First-principles data

DFT (r2SCAN) gives the Ca-Ru-Ga compound Ca2RuGa2 [Immm] a hyperbolic bandwidth of 0.00 eV and a mean interband ε″ (800–2500 nm) of 25.

DFT (r2SCAN) predicts that Ni7InGe2 (nickel indium germanide) [I4/mmm] has a hyperbolic bandwidth of 0.00 eV and a mean interband ε″ (800–2500 nm) of 48.

DFT (r2SCAN) gives the Lu-Au-In compound LuAuIn [P-62m] a hyperbolic bandwidth of 0.26 eV and a mean interband ε″ (800–2500 nm) of 26.

DFT (r2SCAN) predicts that Ca2Pd3Al [R-3m] has a hyperbolic bandwidth of 0.00 eV and a mean interband ε″ (800–2500 nm) of 37.

r2SCAN+rVV10 predicts that La6P3OS2 [C2/m] has a hyperbolic bandwidth of 0.00 eV and a mean interband ε″ (800–2500 nm) of 4.4.

DFT (r2SCAN) gives the Sr-Pd-Cu-Zn compound Sr2Pd3CuZn4 [P-4m2] a hyperbolic bandwidth of 0.00 eV and a mean interband ε″ (800–2500 nm) of 41.

DFT (r2SCAN) gives Ca2Pt7AlAs3 (calcium platinum aluminum arsenide) [I-4m2] a hyperbolic bandwidth of 0.00 eV and a mean interband ε″ (800–2500 nm) of 35.

DFT (r2SCAN) predicts that Zr7Rh2Pt2 [Imm2] has a hyperbolic bandwidth of 0.00 eV and a mean interband ε″ (800–2500 nm) of 51.

DFT (r2SCAN) gives the Ti-W compound Ti2W [I4/mmm] a hyperbolic bandwidth of 0.00 eV and a mean interband ε″ (800–2500 nm) of 34.

DFT (r2SCAN) gives Sc6PS4 [Cmcm] a hyperbolic bandwidth of 0.00 eV and a mean interband ε″ (800–2500 nm) of 34.

DFT (r2SCAN) predicts that the Mg-Ga-Sn compound Mg3GaSn2 [Cmmm] has a hyperbolic bandwidth of 0.00 eV and a mean interband ε″ (800–2500 nm) of 49.

DFT (r2SCAN) predicts that the Ta-Rh compound Ta3Rh [P4/mmm] has a hyperbolic bandwidth of 0.00 eV and a mean interband ε″ (800–2500 nm) of 53.